Calculated properties

According to HISS+SOC, SrPbSO6 in P312 has an elastic tensor component C33 of 125.4 GPa, an elastic tensor component C44 of 41.40 GPa, a polycrystalline Poisson's ratio ν (Hill average) of 0.310, a polycrystalline longitudinal sound velocity of 5.522 km/s, a polycrystalline transverse sound velocity of 2.898 km/s and a θ_D from elastic constants of 409.8 K.
At the DFT (r2SCAN) level, In2TaTi3 in P4/mmm, No. 123 (P = 5 GPa) shows a D(E) averaged from about 0.2 eV below to about 0.2 eV above E_F of 0.606 states/eV per atom.
At the DFT-PBEsol level, chalcopyrite zinc silicon nitride shows a directional harmonic mean hole mass ⟨1/m_h*⟩⁻¹ of 1.180 m_0, a Voigt–Reuss–Hill shear modulus of 120.2 GPa, an isotropic Young's modulus in the Voigt–Reuss–Hill (VRH) scheme of 303.3 GPa, an elastic tensor component C11 of 315.5 GPa and an elastic tensor component C12 of 150.4 GPa.
At the DFT (LDA) level, AgCuPt2 in Pmmm, No. 47 shows a V/N of 14.3 Å³ per atom.
At the DFT (r2SCAN) level, Al2CuIr in Cmme, No. 67 shows a V/N of 13.3 Å³ per atom.
At the DFT (r2SCAN) level, MgSn5 in P-62m, No. 189 shows an E_f of 0.15 eV per atom.
According to hybrid DFT (HSE06), AsCuRb5Sb in R3m, No. 160 (at the lattice parameters of Cs5CuSbAs) (remark: without LO-TO splitting) has a highest optical phonon frequency at Γ of 234 cm-1.
According to GAM, ordered Ta0.5Nb0.5As2 in Cm, No. 8 (under uniaxial strain of +3% in the [001] direction) has a V/N of 18.3 Å³ per atom.
At the DFT (r2SCAN) level, AgPtZn2 in P4/mmm, No. 123 shows a c-axis resistivity scaling figure of merit (ρ_0λ) of 9.272 10⁻¹⁶ Ω m².
At the optB86b-vdW level, ordered Ta0.5Nb0.5W in Imm2, No. 44 shows an E_f of -0.08 eV per atom.
At the DFT (r2SCAN) level, Al3AsNP in Imm2, No. 44 shows an E_f of -0.72 eV per atom.
According to vdW-DF2, F4K2O2W in C2/m, No. 12 has a V/N of 15.9 Å³ per atom.